1. NaGeN [P63mc], (11-20) surface, 7.8 Å film: PET-OMat-S (machine-learned potential) E_surf 0.68 J/m2
2. Pb5Se3Te2 [C2/m], (100) surface, 6.5 Å film: PW91 (remark: doubtful: it includes the strain energy of another functional's geometry) E_surf 0.39 J/m2
3. rock-salt magnesium sulfide [#225], (0 0 1) surface, 7.8 Å film: PBE (remark: doubtful: it includes the strain energy of another functional's geometry) E_surf 0.40 J/m2
4. Ti2CN [C2/m], (010) surface, 7.5 Å film: r2SCAN E_surf 3.40 J/m2
5. orthorhombic ordered NbAs0.5P0.5 [#44], (0 1 0) surface, 5.1 Å film: PBE (remark: doubtful: it includes the strain energy of another functional's geometry) E_surf 2.47 J/m2
6. tetragonal Na4IrO4 [#87], (0 0 1) surface, 4.7 Å film: PBEsol E_surf 0.50 J/m2
7. InGaS3 [Cc], (010) surface, 13.3 Å film: rSCAN (remark: doubtful: it includes the strain energy of another functional's geometry) E_surf 0.53 J/m2
8. Co [Fm-3m], (001) surface, 12.2 Å film: PBEsol E_surf 2.96 J/m2 [experimental value: Co (Fm-3m): mean surface energy = 1.95 J/m² (solid-vapour, near melting point)]
9. monoclinic Mg4Ni3 [#12], (0 0 1) surface, 10.7 Å film: r2SCAN E_surf 0.93 J/m2
10. monoclinic tantalum diarsenide [#12], (0 0 1) surface, 13.5 Å film: PBEsol E_surf 2.07 J/m2
11. monoclinic Al4GeO8 [#12], (0 0 1) surface, 22.7 Å film: LDA (remark: doubtful: it includes the strain energy of another functional's geometry) E_surf 1.89 J/m2
12. rutile germanium dioxide, (0 0 1) surface, 10.2 Å film: rigid-ion Morse (force field) E_surf 2.58 J/m2
13. face-centered cubic iridium, (1 1 0) surface, 4.1 Å film: r2SCAN+rVV10 (remark: doubtful: it includes the strain energy of another functional's geometry) E_surf 3.41 J/m2
14. orthorhombic VWN2 [#44], (1 0 0) surface, 5.7 Å film: r2SCAN (remark: doubtful: it includes the strain energy of another functional's geometry) E_surf 2.89 J/m2
15. cubic LiPd2Sn [#225], (1 1 0) surface, 6.6 Å film: PBEsol E_surf 1.07 J/m2
16. orthorhombic dimolybdenum carbide [#60], (0 0 1) surface, 5.2 Å film: PET-OMAD-S (machine-learned potential) E_surf 3.17 J/m2
17. D023 zirconium trialuminide, (1 0 0) surface, 6.0 Å film: r2SCAN (remark: doubtful: it includes the strain energy of another functional's geometry) E_surf 1.83 J/m2
18. indium antimonide-I, (1 1 0) surface, 4.7 Å film: revPBE (remark: doubtful: it includes the strain energy of another functional's geometry) E_surf 0.22 J/m2
19. rhombohedral CuAl3 [#166], (0 1 0) surface, 8.4 Å film: PBEsol E_surf 1.14 J/m2
20. tetragonal SrAg2Si2 [#139], (1 0 0) surface, 4.4 Å film: PBE E_surf 0.91 J/m2
21. rutile-type chromium dioxide, (1 0 0) surface, 4.4 Å film: MACE-MPA-0 (machine-learned potential) E_surf 0.96 J/m2
22. trigonal ordered In0.5Ga0.5As0.5Sb0.5 [#156], (11-20) surface, 4.4 Å film: PBE E_surf 0.23 J/m2
23. Hf2TiCN2 [Imm2], (010) surface, 6.8 Å film: MACE-MPA-0 (machine-learned potential) E_surf 1.59 J/m2
24. rhombohedral Si3C [#160], (11-20) surface, 4.9 Å film: WC E_surf 1.23 J/m2
25. GaAlN2 [P3m1], (11-20) surface, 7.9 Å film: PBE (remark: doubtful: it includes the strain energy of another functional's geometry) E_surf 2.01 J/m2
26. TiNbC2 [R-3m], (11-20) surface, 9.3 Å film: rSCAN (remark: doubtful: it includes the strain energy of another functional's geometry) E_surf 3.61 J/m2
27. hexagonal HfSe [#187], (11-20) surface, 8.7 Å film: rSCAN (remark: doubtful: it includes the strain energy of another functional's geometry) E_surf 1.57 J/m2
28. CaN2 [I4/mmm], (100) surface, 3.5 Å film: r2SCAN E_surf 0.70 J/m2
29. B3 titanium carbide, (1 1 0) surface, 8.4 Å film: PBEsol (remark: doubtful: it includes the strain energy of another functional's geometry) E_surf 2.05 J/m2 [experimental value: TiC (Fm-3m): mean surface energy = 1.19 J/m² (face)]
30. monoclinic indium oxide [#12], (1 0 0) surface, 11.6 Å film: r2SCAN+D3(BJ) (remark: doubtful: it includes the strain energy of another functional's geometry) E_surf 1.14 J/m2
31. tetragonal MnCo2Pd [#99], (1 1 0) surface, 5.8 Å film: PBE E_surf 1.84 J/m2
32. cubic tantalum carbide, (0 0 1) surface, 8.9 Å film: MS2 (remark: doubtful: it includes the strain energy of another functional's geometry) E_surf 1.80 J/m2 [experimental value: TaC (phase not stated): mean surface energy = 1.29 J/m² (1373 K)]